Simulation summary

ZnInGaO4 [R3m], Ce_{In}, ordered host, 1×10²⁰ defects per cm³ in charge state +1, excluding free-carrier scattering / HSE06 (partly with r2SCAN force constants) + T-matrix and Boltzmann transport (remark: the same calculation in r2SCAN missed its lab check on dopants that give free carriers; the real, disordered material conducts heat much less well) / mean inverse phonon lifetime at 0.5 THz from the defect mass difference alone: 0.00074 ns⁻¹ / mean inverse phonon lifetime at 1 THz from the defect mass difference alone: 0.012 ns⁻¹ / mean inverse phonon lifetime at 1.5 THz from the defect mass difference alone: 0.076 ns⁻¹ / mean inverse phonon lifetime at 2 THz from the defect mass difference alone: 0.29 ns⁻¹ / mean inverse phonon lifetime at 3 THz from the defect mass difference alone: 9.1 ns⁻¹ / mean inverse phonon lifetime at 4 THz from the defect mass difference alone: 5.9 ns⁻¹